We ran GGA-PBEsol on NbIr7 (space group Fm-3m, No. 225) (in the ZrIr7 lattice) and found that its resistivity ρ at 300 K is 11.0 μΩ·cm. We ran r²SCAN on W3TiC4 (space group Amm2, No. 38) and found that its formation energy per atom is -0.21 eV per atom.